Simulation summary

Mg2ScSn intermetallic (P4/mmm), at 6 GPa | LAK | DOS within ~0.2 eV of EF: 0.318 states/eV per atom | ⟨vF⟩: 7.352 10⁵ m/s